Calculated properties

Crystal; Symmetry; System; Theory; Remark; Result
tetragonal Sc3PdGa2; P4/mmm, No. 123; -; HISS; -; calculated E_gap 0.0 eV
rhombohedral Rh4Co; R-3m, No. 166; (11-20) slab, 7.9 Å thick film; DFT-LDA; -; net magnetic moment μ 0.4 μB per atom
tetragonal ScHfRhZn; P4mm, No. 99; Li_Zn center, 1 in every 8 substituted; GGA-PBEsol; -; ΔE_sub 0.9 eV
CsCl-type DyCd; -; (110) slab, 10.5 Å thick film; GGA-PBEsol; -; "spin polarization ratio near the Fermi energy -82.44 %; maximum site-projected spin moment 4.594 μB"
tetragonal ordered Rh3Mg2In0.5Ga0.5; I4/mmm, No. 139; -; HSE06 hybrid DFT; -; volume per atom 15 Å3/atom
hexagonal ordered Sc2In0.5Ga0.5N; P-6m2, No. 187; (11-20) slab, 4.8 Å thick film; HSE06 hybrid DFT; -; DOS near E_F (about ±0.2 eV) 0.421 states/eV per atom
hexagonal ordered Sr0.5Ca0.5Pt3Ga2; P6/mmm, No. 191; -; MS-PBEl; doubtful; DOS near E_F (about ±0.4 eV) 0.239 states/eV per atom
AgAuCuSn; P3m1; (11-20) surface, 4.2 Å film; rev-vdW-DF2; doubtful; DOS near E_F (about ±0.2 eV) 0.349 states/eV per atom
monoclinic ordered In0.25Ga0.75As0.125Sb0.875; Cm, No. 8; neutral V_Sb center (site 1 of 7), 48-atom host supercell, chemical potentials taken from the elemental phases; r2SCAN+rVV10; doubtful; energy of formation 3.2 eV
Na3TeH; Pm-3m; -; OFR2; -; volume per atom 20 Å3/atom
hexagonal ordered LaNiGe0.5Si0.5; P-6m2, No. 187; (11-20) slab, 6.1 Å thick film; GGA-PBEsol; -; work function 3.5 eV
Pd7InBi2Te2; I4/mmm; -; DFT-LDA; -; DOS near E_F (about ±0.4 eV) 0.416 states/eV per atom
orthorhombic InGaSe3; Cmc21, No. 36; 2D sheet, 1L; r2SCAN+rVV10; -; reciprocal of the direction-averaged inverse hole effective mass 0.530 m_e
tetragonal Co5Cu2Al7; P4/mmm, No. 123; -; r2SCAN meta-GGA; -; DOS near E_F (about ±0.4 eV) 0.379 states/eV per atom
Zr2Pd3Te10; P-1; neutral Zr vacancy, 30-atom cell, from the pure elements; r2SCAN+rVV10; doubtful: it includes the strain energy of another functional's geometry; energy of formation 4.1 eV
orthorhombic ordered Ta0.75Nb0.25P; Pmm2, No. 25; neutral V_P center (site 2 of 4), 32-atom host supercell, chemical potentials taken from the elemental phases; HSE06 hybrid DFT; doubtful: it includes the strain energy of another functional's geometry; energy of formation 4.6 eV
γ-TiAl; P4/mmm; In substituting for Ti, 1 in 16; r2SCAN+SOC; doubtful: it includes the strain energy of another functional's geometry; ΔE_sub 1.1 eV
rhombohedral ordered LiMg0.5Zn0.5N; R3m, No. 160; (11-20) slab, 6.9 Å thick film; HSE06 hybrid DFT; -; VBM depth below vacuum 3.8 eV
CaNiGe; P4/nmm; -; GGA-PBEsol; -; DOS near E_F (about ±0.2 eV) 0.716 states/eV per atom
Ag4In; R-3m; (10-11) surface, 5.1 Å film; r2SCAN+D3(BJ); -; work function 4.1 eV
Ca2Rh3NiGa4; P-4m2; neutral Ga-on-Ca antisite, 30-atom cell, from the pure elements; r2SCAN meta-GGA; -; energy of formation 2.2 eV
TaIrAl; P-62m; Ni substituting for Ir (next to 6 Al, 2 Ir and 3 Ta), 1 in 9; HSE06 hybrid DFT; -; DOS near E_F (about ±0.4 eV) 0.327 states/eV per atom
orthorhombic MgHfZrIn; Pmmm, No. 47; -; PET-OMat-S (machine-learned potential); -; volume per atom 22 Å3/atom
hexagonal Mg2Ga; P63/mmc, No. 194; (0001) slab, 7.2 Å thick film; vdW-DF2; -; work function 3.8 eV